Simulation summary

When Sr2Ag7In (space group P-4m2) is calculated with r2SCAN, the electronic density of states at the Fermi level N(EF) is 0.36 per eV per atom. When rhombohedral KMgVO₄ (space group R-3) is calculated with r2SCAN, the size of the Mg NMR quadrupolar coupling CQ is 0.075 MHz, the highest Mg NQR frequency is 0.023 MHz, the EFG tensor eigenvalue Vzz for V is -0.88 ×10²¹ V/m², the EFG asymmetry parameter η at the V site is 0.00, the size of the V NMR quadrupolar coupling CQ is 1.11 MHz and the highest V NQR frequency is 0.237 MHz. When orthorhombic YB₃O₆ (space group Ibam) is calculated with r2SCAN, the me* (DOS) is 1.1 m₀, the electron effective density of states (Nc) at 300 K is 2.8e+19 cm⁻³, the spacing of the two lowest CBs is 0.51 eV, the hole effective mass is 2.5 m₀, the density of states effective mass of holes is 4.2 m₀ and the NV (300 K) is 2.2e+20 cm⁻³. We ran r2SCAN on tetragonal MnPd₂Cu (space group P4/mmm) and found that its first-neighbor distance r(Mn–Pd) is 2.66 angstrom and its first-neighbor distance r(Pd–Cu) is 2.66 angstrom.